* (130) KY2CuS4 surface (Cmcm, no. 63), top layer half a layer of Cu, then K, from the bulk band edges: DFT-r2SCAN ionization energy 4.28 eV
* Cs2LiAl3F12 (R-3m), interstitial F, in the growth that favours it most: r2SCAN with HSE06 band edges formation energy with Fermi level at valence band top (charge +1) 0.90 eV, formation energy with Fermi level at valence band top (charge 0) 2.62 eV, formation energy with Fermi level at valence band top (charge -1) 5.48 eV
* BaNdGaO4 (P212121, no. 19): r2SCAN with HSE06 band edges p type limit above valence band 1.19 eV, n type limit below conduction band 1.16 eV
* HfO2 (Pca21), Ta on Hf's site: DFT-HSE06 (remark: some electrons of Ta_Hf(-4) may be the host's own) net spin moment (charge -4) 1 μB
* Sr2Ge2Se5 (P21/c, no. 14), excess electron self-trapped as a small polaron: r2SCAN+rVV10 (remark: no self-trapped carrier was found) trapping energy 0.00 eV
* cuprite Cu2O, interstitial Cu, under the most favorable growth conditions for the defect: r2SCAN with HSE06 band edges formation energy with Fermi level in mid gap 1.92 eV
* C38-type MnAlGe, neutral vacancy on the Mn sublattice, Mn-rich regime: DFT-r2SCAN formation energy 0.81 eV
* SrCu3O4 (Cmmm), (001) surface, ending in half a plane of Sr over Cu3O4: DFT-r2SCAN outer atoms move out from slab middle (Sr) -0.23 Å
* CaMo0.5Fe0.5O3 (Pnma, no. 62), configurationally random alloy: r2SCAN+U mixing energy -115.3 meV/atom, interaction parameter -2.305 eV per shared site, density 4.70 g/cm³, volume above Vegard's law 2.2 %
* Mg3CdTe4 (P-4m2, no. 115), Cd-on-Mg antisite, Wyckoff position 2f (0.5, 0.5, 0.25), growth conditions most favorable for the defect: r2SCAN+rVV10 with HSE06 band edges formation energy with Fermi level in mid gap 0.02 eV
* double perovskite Ca3TeO6, Cl-for-O substitution, at (0.26, 0.73, 0.43) on a 4e lattice site: r2SCAN with HSE06 band edges transition level above valence band (+1/0) 3.92 eV, transition level below conduction band (+1/0) 1.54 eV, transition level above valence band (0/-1) 4.03 eV, transition level below conduction band (0/-1) 1.42 eV
* (110) CsCl-type YAg surface, top layer YAg, then YAg: DFT-r2SCAN surface energy 1.08 J/m²
* Pt2Sn3 (P63/mmc), neutral Sn vacancy, site 4f at 1/3 2/3 0.57, Sn-rich: DFT-r2SCAN unrelaxed formation energy 1.88 eV, change of net moment 0.0 μB
* pseudowollastonite (CaSiO3) (C2/c, no. 15), (112) face, top layer O (out of SiO4), then Ca (out of CaSi), O, half a layer of Ca2Si2O4, O, O, Si (out of CaSi), CaO2, SiO3 (out of SiO4) and Ca2SiO2: DFT-r2SCAN filled surface states above valence top 1.26 eV, tensile surface stress averaged over directions 0.3 N/m
* zircon-type YVO4, interstitial vanadium: r2SCAN with HSE06 band edges (remark: further charges may be stable) transition level above valence band (+2/+1) 3.36 eV, transition level below conduction band (+2/+1) 1.13 eV
* AgGaSiS4 (I-4, no. 82), vacancy on the Si sublattice, under the most favorable growth conditions for the defect: r2SCAN with HSE06 band edges (remark: further charges may be stable) formation energy with Fermi level in mid gap 2.16 eV